* Si0.5Ge0.5(100) with all dimers as OH–Si–Ge–H, alternating in orientation along the row, surface Ge atom (bonded to H, 2 Ge and Si, and to Mo of the adsorbate; 1.7 Å below the adsorbate-free surface's top heavy atom) beside reacted MoO2Cl2 (split into Cl2MoO (on Ge and H) and O (on Ge and Si)), coverage = 0.82/nm2: HSE06 ΔSCF on r2SCAN+rVV10 geometries (remark: its lab check passed, but had no case like this; one random arrangement of the alloy; a 3p hole stands in for the 3d one; other products may be lower) BE(Ge 3d5/2) relative to E_vac of the surface prior to adsorption (single-line experimental calibration) 33.61 eV, Ge 3d5/2 core-level shift with respect to the substrate line 0.19 eV
* bare Ge(100), with buckled dimers (p(2×2)), surface Ge atom (bonded to 3 Ge, and to C of the adsorbate; 0.4 Å below the adsorbate-free surface's top heavy atom) beside reacted ZnEt2 (split into C2H5Zn (on Ge) and C2H5 (on Ge)), coverage 0.78 per nm²: PBEsol ΔSCF on r2SCAN+rVV10 geometries (remark: its lab check passed, but had no case like this; a 3p hole stands in for the 3d one; other products may be lower) BE(Ge 3d5/2) relative to E_vac of the surface prior to adsorption (single-line experimental calibration) 33.95 eV, Ge 3d5/2 core-level shift with respect to the substrate line 0.12 eV